{"formula": "baddeleyite-type HfO2", "case": "H interstitial defect neighboring an O vacancy, on the O site with 3 Hf neighbours at a mean 2.08 Å, net spin 0 μB at charge +3 and 1 μB at charge +2", "xc": "HSE06 hybrid DFT", "remark": "one charge is never the lowest (negative U); the pair isn't bound at some charges; such values missed their lab check", "E_rel (q = +3, from the q = +2 geometry) [eV]": 1.27, "Huang-Rhys parameter for charge state +3, from the relaxed geometry of charge state +2": 43, "ħΩ (charge +3, +3/+2 configuration coordinate) [meV]": 25, "E_rel (q = +2, from the q = +3 geometry) [eV]": 1.26, "Huang-Rhys parameter for charge state +2, from the relaxed geometry of charge state +3": 42, "ħΩ (charge +2, +3/+2 configuration coordinate) [meV]": 26}
{"formula": "alpha-Al2O3", "sg": "R-3c", "case": "N on O's site, net spin 1 μB at charge +4 and 0 μB at charge +3", "xc": "HSE06 hybrid DFT", "remark": "it has rearranged away from the named sites; the same atoms are lower as another defect; an unsure charge correction; from an extrapolated curve; such values missed their lab check", "E_rel (q = +4, from the q = +3 geometry) [eV]": 1.66, "Huang-Rhys parameter for charge state +4, from the relaxed geometry of charge state +3": 25}
{"formula": "ZrHfO4", "sg": "Pc", "case": "S substituting for O, on the O site with 2 Hf + 1 Zr neighbours at a mean 2.11 Å, net spin 0 μB at charge +4 and 1 μB at charge +3, in a metastable form at charge +4", "xc": "HSE06 hybrid DFT", "remark": "it has rearranged away from the named sites; one charge is never the lowest (negative U); such values missed their lab check", "E_rel (q = +4, from the q = +3 geometry) [eV]": 2.18, "Huang-Rhys parameter for charge state +4, from the relaxed geometry of charge state +3": 44, "ħΩ (charge +4, +4/+3 configuration coordinate) [meV]": 47, "E_rel (q = +3, from the q = +4 geometry) [eV]": 1.79, "Huang-Rhys parameter for charge state +3, from the relaxed geometry of charge state +4": 53, "ħΩ (charge +3, +4/+3 configuration coordinate) [meV]": 30}